Simulation summary

## MgNbB4 (Pmma), (210) facet
r²SCAN results
work function: 4.21 eV

## ReRu2Al3Ge2 (P4/mmm)
r²SCAN results
crystal density: 9.19 g cm⁻³
energy relative to the most stable decomposition products: 20 meV per atom
E_coh per atom: 5.31 eV atom⁻¹
density of states at the Fermi level: 0.08 per eV per atom

## LiCrO2 (Pnma), (101) facet
r²SCAN results
E_vac − E_VBM: 3.11 eV

## Ca2MgHgS4 (P-3m1)
HSE results
calculated minimum direct band gap: 3.23 eV

## BeAl4S7 (C2)
r²SCAN results
elastic shear modulus: 33 GPa
Young's modulus: 82 GPa

## Rb2MoO4 (C2/m), (20-1) surface
r²SCAN results
surface energy γ: 0.22 J/m²

## BSb (F-43m), carriers: both
PBEsol, with HSE06's band energies results
μ_h (best axis, full matrix elements): 2400 cm2/V·s
hole weighted mobility μ_w (mobility × DOS mass^(3/2)): 850 cm2/V·s
hole transport relaxation time τ_h: 420 fs
magnitude of the Seebeck coefficient at a hole concentration of 10¹⁸ cm⁻³ in that model: 350 uV/K
ρ_acoustic/ρ_total for holes, to the nearest 5%: 50 %
valence-band DOS mass m*_DOS based on HSE06 band energies: 0.51 m0

## CuPt3O4 (Cmmm)
r2SCAN+U, with independent particles results
imaginary refractive index k of the film at 365 nm: 1.25
Re(ñ) of the film at 365 nm: 2.81

## RbNaMgCl4 (Pmc21)
DD-r2SCANH with spin-orbit coupling results
calculated E_gap: 8.45 eV

## Pm3Pd20Ge6 (Fm-3m)
a learned potential, quasi-harmonic to first order, on a structure that the potential relaxed and DFT didn't results
thermal expansion coefficient along the c axis at room temperature from a machine-learned potential: 11.5 ppm/K

## NiS2 (Fd-3m)
a learned potential, Reuss's bound at 300 K, on a structure that the potential relaxed and DFT didn't results
K_R (300 K, MLIP): 60.3 GPa
expt.: NiS2 (vaesite, Pa-3): bulk modulus 109 GPa (isothermal, linear P-V fit to 4 GPa, static compression)

## Ca3Sc4O8 (R-3m)
r2SCAN, from the optical spectrum results
intraband plasma energy ħω_p: 3.61 eV

## Mg3V2O8 (R-3m)
r²SCAN results
average volume per atom: 10.9 Å³/atom

## dehydroxylated pyrophyllite (Al2Si4O11) (P-1)
r2SCAN+D4 results
magnetic moment per atom: 0.00 μB/atom

## ScGaO3 (P63/mmc)
HSE results
formation energy per atom: -2.83 eV atom⁻¹

## Mg3B4O (R-3m), spin-orbit: if heavy
r²SCAN results
300 K resistivity of 8-nm-wide square nanowires from r2SCAN, corrected for spin-orbit interaction where applicable: 22.9 μΩ·cm